First-principles data

formula, case, functional, remark, result
"HfF₄/Cu₂O(111), clean surface", "adsorbed without dissociation, 0.81/nm²", r²SCAN+rVV10, "distant slab atoms move, so it may depend on the cell's size; the surface is metastable, as it has a lower form", deformation energy of the surface 1.08 eV; deformation energy of the adsorbate 1.40 eV; interaction energy of the deformed adsorbate and surface -4.79 eV; nonlocal dispersion term of the adsorption energy -0.35 eV; zero-point energy change on adsorption 0.03 eV; highest harmonic wavenumber of the adsorbate 668 cm-1
"AlMe2(OiPr) adsorbed on TiN(111), with a full layer of O in the places of the next N, and H on one O in three", "coverage 1.08 per nm², intact", r²SCAN+rVV10, "an idealized termination; at best metastable, as a reacted form is lower in r2SCAN+rVV10", deformation energy of the surface 0.01 eV; deformation energy of the adsorbate 0.01 eV; interaction energy of the deformed adsorbate and surface -0.72 eV; nonlocal dispersion term of the adsorption energy -0.41 eV
MeNH2 adsorbed on bare W(110), "adsorbed without dissociation, 0.88/nm²", r²SCAN+rVV10, -, deformation energy of the surface 0.14 eV; deformation energy of the adsorbate 0.02 eV; interaction energy of the deformed adsorbate and surface -1.70 eV; nonlocal dispersion term of the adsorption energy -0.27 eV
PH₃ adsorbed on the α-cristobalite SiO₂ (101) surface with 2.4 OSiMe3 nm⁻² and 2.4 OH nm⁻², "adsorbed without dissociation, 0.61/nm²", r²SCAN+rVV10, one of several forms of this termination, deformation energy of the surface 0.08 eV; deformation energy of the adsorbate 0.01 eV; interaction energy of the deformed adsorbate and surface -0.43 eV; nonlocal dispersion term of the adsorption energy -0.20 eV; zero-point energy change on adsorption 0.06 eV; highest harmonic wavenumber of the adsorbate 2439 cm-1
"acetone adsorbed on amorphous Si2N2O with 1.7 NH2, 3.4 OH and 3.4 NH per nm²", "adsorbed without dissociation, 0.85/nm²", r²SCAN+rVV10, "one small patch, and a learned potential made the glass; the surface is metastable, as it has a lower form", deformation energy of the surface 3.13 eV; deformation energy of the adsorbate 2.33 eV; interaction energy of the deformed adsorbate and surface -6.53 eV; nonlocal dispersion term of the adsorption energy -0.33 eV
"Nb(OEt)5 adsorbed on hydroxylated α-Al2O3(0001), with 15.3 bridging OH per nm²", "adsorbed without dissociation, 0.73/nm²", r²SCAN+rVV10, -, deformation energy of the surface 0.61 eV; deformation energy of the adsorbate 1.14 eV; interaction energy of the deformed adsorbate and surface -3.69 eV; nonlocal dispersion term of the adsorption energy -0.98 eV
"AlCl3 adsorbed on bare θ-TaN(0001), ending in Ta", "coverage 1.12 per nm², intact", r²SCAN+rVV10, "the surface is metastable, as it has a lower form; at best metastable, as a reacted form is lower in r2SCAN+rVV10", deformation energy of the surface 0.13 eV; deformation energy of the adsorbate 0.77 eV; interaction energy of the deformed adsorbate and surface -3.83 eV; nonlocal dispersion term of the adsorption energy -0.52 eV; zero-point energy change on adsorption 0.01 eV; highest harmonic wavenumber of the adsorbate 471 cm-1
"CH4 adsorbed on fluorinated monoclinic ZrO2(-111), with 18.0 F per nm²", "coverage 0.75 per nm², intact", r²SCAN+rVV10, "the surface is metastable, as it has a lower form", deformation energy of the surface 0.01 eV; deformation energy of the adsorbate 0.00 eV; interaction energy of the deformed adsorbate and surface -0.20 eV; nonlocal dispersion term of the adsorption energy -0.13 eV; zero-point energy change on adsorption 0.04 eV; highest harmonic wavenumber of the adsorbate 3154 cm-1
"iPrOH adsorbed on Si(100)-(2×1), with one NH2 and one H on each dimer, and every NH2 on the same side of the row", "adsorbed without dissociation, 0.85/nm²", r²SCAN+rVV10, -, deformation energy of the surface 0.05 eV; deformation energy of the adsorbate 0.02 eV; interaction energy of the deformed adsorbate and surface -0.72 eV; nonlocal dispersion term of the adsorption energy -0.19 eV
"TiBr₄/hydroxylated anatase TiO₂(001), terminal OH density 4.7 nm⁻²", "adsorbed without dissociation, 0.78/nm²", r²SCAN+rVV10, the real surface's reconstruction is left out, deformation energy of the surface 2.11 eV; deformation energy of the adsorbate 1.86 eV; interaction energy of the deformed adsorbate and surface -4.92 eV; nonlocal dispersion term of the adsorption energy -0.64 eV; zero-point energy change on adsorption 0.02 eV; highest harmonic wavenumber of the adsorbate 666 cm-1
"HNMe2 adsorbed on Ru(0001), with a full layer of H in fcc hollows", "coverage 0.99 per nm², intact", r²SCAN+rVV10, -, deformation energy of the surface 0.15 eV; deformation energy of the adsorbate 0.02 eV; interaction energy of the deformed adsorbate and surface -0.84 eV; nonlocal dispersion term of the adsorption energy -0.36 eV
"SiHMe3 adsorbed on chlorinated monoclinic HfO2(-111), with 2.3 terminal Cl and 6.9 bridging Cl per nm²", "adsorbed without dissociation, 0.76/nm²", r²SCAN+rVV10, -, deformation energy of the surface 0.02 eV; deformation energy of the adsorbate 0.01 eV; interaction energy of the deformed adsorbate and surface -0.42 eV; nonlocal dispersion term of the adsorption energy -0.28 eV
Zr(NEtMe)4 adsorbed on bare bixbyite In2O3(111), "adsorbed without dissociation, 0.56/nm²", r²SCAN+rVV10, -, deformation energy of the surface 0.56 eV; deformation energy of the adsorbate 1.47 eV; interaction energy of the deformed adsorbate and surface -5.34 eV; nonlocal dispersion term of the adsorption energy -1.25 eV
imidazole adsorbed on β-Si3N4(0001) with 6.0 NH2 and 6.0 NH per nm², "adsorbed without dissociation, 0.67/nm²", r²SCAN+rVV10, -, deformation energy of the surface 0.13 eV; deformation energy of the adsorbate 0.03 eV; interaction energy of the deformed adsorbate and surface -0.75 eV; nonlocal dispersion term of the adsorption energy -0.23 eV
MoO2Cl2 adsorbed on bare NiAl(110), "coverage 1.08 per nm², intact", r²SCAN+rVV10, -, deformation energy of the surface 0.62 eV; deformation energy of the adsorbate 4.98 eV; interaction energy of the deformed adsorbate and surface -8.29 eV; nonlocal dispersion term of the adsorption energy -0.54 eV; zero-point energy change on adsorption 0.01 eV; highest harmonic wavenumber of the adsorbate 735 cm-1
WCl5 adsorbed on bare Cu(111), "coverage 1.14 per nm², intact", r²SCAN+rVV10, -, deformation energy of the surface 0.17 eV; deformation energy of the adsorbate 1.87 eV; interaction energy of the deformed adsorbate and surface -4.84 eV; nonlocal dispersion term of the adsorption energy -0.82 eV; zero-point energy change on adsorption 0.00 eV; highest harmonic wavenumber of the adsorbate 357 cm-1